Simulation summary

compound, symmetry, functional, formation energy [eV atom⁻¹]
ordered Ba0.5Sr0.5FeO3, Fm-3m, DFT (LDA), -2.3
HfTaGa, P4/nmm, DFT-PBEsol, -0.4